Computed values

Q: What does HSE06 on r²SCAN geometries give for an O atom (of a hydroxyl; neighbours Zn at 1.98 Å (which has 4 O), Zn at 2.03 Å (4 O), In at 2.31 Å (4 O); H at 1.000 Å; 1.0 Å from the defect) at interstitial H (charge -1; as a hydroxyl; nearest metals Zn at 2.5 Å, Ga at 2.6 Å, Zn at 2.6 Å, Ga at 2.8 Å and In at 2.8 Å) in amorphous InGaZnO4 (cooled at 270 K/ps) (remark: such values missed their lab check; a learned potential made the glass; it may ionize in a larger cell; metals trap two of the electrons, and in HSE06 such forms are almost never as stable as charge +1)?
A: The oxygen-17 quadrupolar coupling C_Q is -4.04 MHz and the ηQ is 0.83.